When TiZrGe2As2 (space group P4mm) is calculated with MACE-MPA-0 (machine-learned potential), the bulk modulus is 120 GPa.
When AlNbO4 (aluminum orthoniobate) (space group I41md) is calculated with HSE12s, the bulk modulus is 243 GPa.
We ran DFT-PBEsol on Sc2NiPd (space group P4/mmm) and found that its bulk modulus is 122 GPa.
When Cd4BeS5 (space group I-4m2) is calculated with SevenNet-l3i5 (machine-learned potential), the bulk modulus is 59 GPa.
We ran PET-OMat-S (machine-learned potential) on MoGaB4 (space group Immm) and found that its bulk modulus is 226 GPa.
We ran DFT-PBEsol on CoRh2Ni3Zn6 (space group Immm) and found that its bulk modulus is 185 GPa.
We ran DFT (LDA) on MgTiAuZn (space group F-43m) and found that its bulk modulus is 130 GPa.
We ran DFT-PBEsol on Sr2SeH2 (space group P-3m1) and found that its bulk modulus is 40 GPa.
When LaY3O4F4 (space group I4mm) is calculated with DFT-PBEsol, the bulk modulus is 128 GPa.
We ran PET-OMat-S (machine-learned potential) on SrMgPt2Ga4 (space group Amm2) and found that its bulk modulus is 63 GPa.
We ran MACE-MPA-0 (machine-learned potential) on CoPtAl5 (space group Cm) and found that its bulk modulus is 118 GPa.
We ran PET-MAD-S 1.6 (machine-learned potential) on In2Ga3P4Sb (space group R3m) and found that its bulk modulus is 65 GPa.